crystal, symmetry, case, theory, remark, result, lab value
CaFCl, P63/mmc, "neutral Ca vacancy, 24-atom cell, from the pure elements", SevenNet-l3i5 (machine-learned potential), -, formation energy 9.44 eV, -
InGa₂AlO₆, Cm, "neutral O vacancy (V_O) (next to 2 Ga and 1 In), 30-atom host supercell", GGA-PBEsol, -, mean outward shift of the defect site's first shell of neighbours -0.098 Å; largest shift of a host atom 0.527 Å, -
NaSbSeTe (11-20), R3m, 8.4 Å thin film, SCAN, -, calculated band gap 1.14 eV, -
Co₂PdNi₄, C2/m, -, r2SCAN meta-GGA, -, density of states within about 0.4 eV of the Fermi level 1.134 states/eV per atom; spin polarisation near the Fermi level -73.59 %; largest spin moment on one atom 2.006 μB, -
SnGe₂S₆, C2, -, r2SCAN meta-GGA, -, volume 24.8 Å³ per atom, -
InAlSb₂ (11-20), P3m1, 6.7 Å thin film, r2SCAN meta-GGA, -, mean distance to the nearest neighbour 2.706 Å; distance between the film's outermost nuclei 5.130 Å; shortest distance between two atoms 2.644 Å, -
MgZnSe2, P3m1, -, PET-MAD-S 1.6 (machine-learned potential), without LO-TO splitting, highest zone-center phonon 294 cm⁻¹, -
PtGe₂ (platinum digermanide), Pnnm, "(001) surface plane, 5.8 Å thin film", r2SCAN meta-GGA, -, surface energy 1.04 J/m², -
fcc elemental silver, -, "substitutional Fe (Fe_Ag), 1/27 substitution", GGA-PBEsol, doubtful, substitution energy 1.41 eV, -
PtCoO₂ delafossite, -, biaxially strained by -2.25% in the ordered crystal's own (0001) plane, GGA-PBE, -, density of states within about 0.4 eV of the Fermi level 0.252 states/eV per atom, -
clausthalite (lead(II) selenide), -, -, RPBE, doubtful: it includes the strain energy of another functional's geometry, formation energy -0.50 eV per atom, formation enthalpy -98.5 kJ/mol (298.15 K)
Ba₃Sr, Fm-3m, -, GGA-PBE, -, bulk modulus 8 GPa, -